InCr4S8 [F-43m, cubic] was studied in r2SCAN meta-GGA, where its volume-specific absorption cross-section σ_abs/V of a small sphere in H₂O (400–700 nm) equals 7.5 μm²/μm³ and its volume-specific absorption cross-section σ_abs/V of a small sphere in H₂O (700–1350 nm) equals 2.7 μm²/μm³. V6W5Ru [Immm] was studied in r2SCAN meta-GGA, where its volume-specific absorption cross-section σ_abs/V of a small sphere in H₂O (400–700 nm) equals 10 μm²/μm³ and its volume-specific absorption cross-section σ_abs/V of a small sphere in H₂O (700–1350 nm) equals 4.0 μm²/μm³. MgSc3Hf2N6 [C2/m, monoclinic] was studied in r2SCAN meta-GGA, where its volume-specific absorption cross-section σ_abs/V of a small sphere in H₂O (400–700 nm) equals 3.2 μm²/μm³ and its volume-specific absorption cross-section σ_abs/V of a small sphere in H₂O (700–1350 nm) equals 26 μm²/μm³. Within r2SCAN meta-GGA, EuZnSi [P63/mmc, hexagonal] is found to have a volume-specific absorption cross-section σ_abs/V of a small sphere in H₂O (400–700 nm) of 17 μm²/μm³ and a volume-specific absorption cross-section σ_abs/V of a small sphere in H₂O (700–1350 nm) of 5.2 μm²/μm³.